Computed values

DFT-r2SCAN gives Hf3N8Sc5 (R-3m, #166) a highest mode slope of 3.5 cm-1/GPa, a highest mode Gruneisen parameter of 1.33, a least Gruneisen parameter of modes from 50 cm-1 of 1.21 and a bulk modulus of 236 GPa.
r²SCAN+U gives BaNiNpO6 (C2, #5) (600 K) a frequency below which heat is carried in 100 nm grains (50%) of 53 cm-1 and a frequency below which heat is carried in 100 nm grains (90%) of 292 cm-1.
r²SCAN+rVV10 predicts that Ca5Se6Sn (C2/m, #12) (600 K) has a lattice thermal conductivity of 2.2 W/(m K), an isotopically pure lattice thermal conductivity of 2.3 W/(m K), a lattice thermal conductivity in 100 nm grains of 1.7 W/(m K), a lattice thermal diffusivity of 1.4 mm²/s, an isochoric heat capacity of 1.57 MJ/(m³ K) and a heat capacity weighted anharmonic linewidth percent of frequency of 3.7.
DFT-r2SCAN gives B3Ca4KO9 (Ama2, #40) (remark: signs depend on the cell's orientation) an electrons' part of the Pockels coefficient (r42) of 0.27 pm/V, an electrons' part of the Pockels coefficient (r51) of -0.12 pm/V, an electrons' part of the Pockels coefficient (r13) of -0.12 pm/V, an electrons' part of the Pockels coefficient (r23) of 0.28 pm/V and an electrons' part of the Pockels coefficient (r33) of -0.12 pm/V.
r²SCAN and r²SCAN+rVV10 gives PS2ScSe2 (P-1, #2) a highest polar longitudinal frequency of 551 cm-1.
r²SCAN+U gives FeP3O11 (C2/c) (at 300 K) a frequency below which heat is carried in 100 nm grains (50%) of 60 cm-1 and a frequency below which heat is carried in 100 nm grains (90%) of 208 cm-1.
DFT-HSE06 predicts that barium manganese tantalate (P-3m1, #164) has an electronic permittivity of 4.25, a refractive index of 2.06, a birefringence of 0.018, a reflectance below the gap of 0.120 and an electronic polarisability of 26.2 Å³ per formula unit.
r²SCAN + spin-orbit coupling predicts that mobile holes (h⁺) in Mo2Se6W (P3m1, #156) (remark: The undoped crystal's own electrons and holes change the coefficient by 10 μV/K or more up to 10¹⁸ per cm³ at 900 K, and the second set's often at heavier doping and lower temperature too. Those values hang on the gap, and on giving electrons and holes the same relaxation time. r2SCAN usually makes a gap too narrow. HSE06 gives these bands a gap of 1.31 eV) has a Seebeck coefficient at 900 K (doping 1e+18 per cm³) of 477 μV/K, a Seebeck coefficient at 900 K (doping 1e+19 per cm³) of 437 μV/K, a Seebeck coefficient at 900 K (doping 1e+20 per cm³) of 248 μV/K and a Seebeck coefficient at 900 K (doping 1e+21 per cm³) of 107 μV/K.
DFT-r2SCAN gives alpha-zinc metaphosphate a rms displacement at 298 K (O, a) of 0.088 Å, a rms displacement at 298 K (O, b) of 0.102 Å and a rms displacement at 298 K (O, c) of 0.090 Å.
DFT-r2SCAN gives ordered Sr0.75Ca0.25HfO3 (Pm, #6) (remark: signs depend on the cell's orientation) a piezoelectric stress coefficient (e11) of -0.26 C/m², a piezoelectric stress coefficient (e12) of 0.22 C/m², a piezoelectric stress coefficient (e13) of 0.05 C/m², a piezoelectric stress coefficient (e15) of 0.11 C/m², a piezoelectric stress coefficient (e24) of 0.13 C/m² and a piezoelectric stress coefficient (e26) of -0.08 C/m².
DFT-r2SCAN gives Ca3O6Se (R-3, #148) (600 K) a cubic forces at classical thermal displacements percent of harmonic of 17, a four phonon percent of heat carrying phonons scattering of 6 and a tunnelling percent of conductivity of 14.
DFT-r2SCAN gives Cu2Mg11O13 (C2/m, #12) (300 K) a lattice thermal conductivity of 15 W/(m K), an isotopically pure lattice thermal conductivity of 16 W/(m K), a lattice thermal conductivity in 100 nm grains of 9.5 W/(m K), a lattice thermal diffusivity of 4.6 mm²/s, an isochoric heat capacity of 3.34 MJ/(m³ K) and a heat capacity weighted anharmonic linewidth percent of frequency of 1.2.